scalar-relativistic r2SCAN gives an isolated pair of neutral Ni and Nb atoms (lowest electronic state found, spin-unrestricted) a ⟨S²⟩ value at R = 0.6 Å of 8.76, a ⟨S²⟩ value at R = 0.7 Å of 3.77, a ⟨S²⟩ value at R = 0.8 Å of 3.77, a ⟨S²⟩ value at R = 0.9 Å of 3.79, a ⟨S²⟩ value at R = 1 Å of 3.84 and a ⟨S²⟩ value at R = 1.1 Å of 3.82. scalar-relativistic r2SCAN gives an isolated pair of neutral Mg and Ni atoms (lowest electronic state found, spin-unrestricted) a ⟨S²⟩ value at R = 1.6 Å of 0.00, a ⟨S²⟩ value at R = 1.8 Å of 2.04, a ⟨S²⟩ value at R = 2 Å of 2.05 and a ⟨S²⟩ value at R = 2.2 Å of 2.05. scalar-relativistic r2SCAN gives the fluorine–technetium neutral-atom pair in isolation (lowest electronic state found, spin-unrestricted) a ⟨S²⟩ value at R = 1.1 Å of 0.00, a ⟨S²⟩ value at R = 1.2 Å of 0.00, a ⟨S²⟩ value at R = 1.3 Å of 6.00, a ⟨S²⟩ value at R = 1.4 Å of 6.00, a ⟨S²⟩ value at R = 1.5 Å of 6.00 and a ⟨S²⟩ value at R = 1.6 Å of 6.00. scalar-relativistic r2SCAN gives the titanium–iridium neutral-atom pair in isolation (lowest electronic state found, spin-unrestricted) a ⟨S²⟩ value at R = 0.7 Å of 0.78, a ⟨S²⟩ value at R = 0.8 Å of 0.77, a ⟨S²⟩ value at R = 0.9 Å of 0.77, a ⟨S²⟩ value at R = 1 Å of 0.77, a ⟨S²⟩ value at R = 1.1 Å of 0.77 and a ⟨S²⟩ value at R = 1.2 Å of 0.77. scalar-relativistic r2SCAN predicts that the titanium–krypton neutral-atom pair in isolation (lowest electronic state found, spin-unrestricted) has a ⟨S²⟩ value at R = 1.2 Å of 1.00, a ⟨S²⟩ value at R = 1.3 Å of 1.00, a ⟨S²⟩ value at R = 1.4 Å of 1.00, a ⟨S²⟩ value at R = 1.5 Å of 2.11, a ⟨S²⟩ value at R = 1.6 Å of 2.11 and a ⟨S²⟩ value at R = 1.8 Å of 2.12. scalar-relativistic r2SCAN gives the rubidium–platinum neutral-atom pair in isolation (lowest electronic state found, spin-unrestricted) a ⟨S²⟩ value at R = 0.35 Å of 8.78, a ⟨S²⟩ value at R = 0.4 Å of 3.77, a ⟨S²⟩ value at R = 0.45 Å of 0.76, a ⟨S²⟩ value at R = 0.5 Å of 0.76, a ⟨S²⟩ value at R = 0.6 Å of 0.76 and a ⟨S²⟩ value at R = 0.7 Å of 0.75.